With r²SCAN, we obtain for GaAlW3O12 [P213] a mass density of 4.89 g/cm^3, an energy above the convex hull of competing phases of 34 meV atom⁻¹ and a cohesive energy of the solid of 6.18 eV atom⁻¹.
Calculations on Bi4Ti9O18 [P-1] with PBEsol yield a mass density of 5.22 g/cm^3, an energy above the convex hull of competing phases of 84 meV atom⁻¹ and a DOS at E_F of 0.20 per eV per atom.
Calculations on silicon diiodide [Pnma] with r²SCAN+rVV10 yield a shear modulus of 8 GPa and an elastic modulus of 20 GPa.
Calculations on CsThAgPo3 [Cmcm] with r²SCAN+rVV10 yield a mass density of 7.85 g/cm^3, an energy above the convex hull of competing phases of -40 meV atom⁻¹ and a cohesive energy of the solid of 3.88 eV atom⁻¹.
Calculations on LiY9C6 [P-31m] with r²SCAN yield an incompressibility of 46 GPa.
With r²SCAN, we obtain for the (110) surface of Ni2GaAl [Fm-3m] a CO adsorption energy (r2SCAN) of -1.25 eV.
Calculations on Cu8TiTe4I4 [F-43m] with PBEsol yield a mass density of 6.24 g/cm^3 and an energy above the convex hull of competing phases of 49 meV atom⁻¹.
Calculations on B2TeO6 [P-1] (scheme: MBD, parts: layers) with HSE06+MBD (on r²SCAN+D4's structures) yield an exfoliation energy from HSE06 with many-body dispersion of 17.1 meV/Å^2.
Calculations on iron rhodium [P4/nmm] with r²SCAN yield a mass density of 9.85 g/cm^3, a cohesive energy of the solid of 5.25 eV atom⁻¹ and a DOS at E_F of 0.598 per eV per atom.
Calculations on the (100) surface plane of RaSrTi2O6 [Pm-3m] with r²SCAN+rVV10 yield a γ_surf of 1.24 J m-2.
Calculations on Ni4Al7Se2 [R-3m] with r²SCAN yield a total magnetic moment per atom of 0.00 μ_B/atom.
Calculations on Ag2Cd2InV3O12 [C2] (spin-unpolarized) with r²SCAN yield an average volume per atom of 13.5 Å3/atom.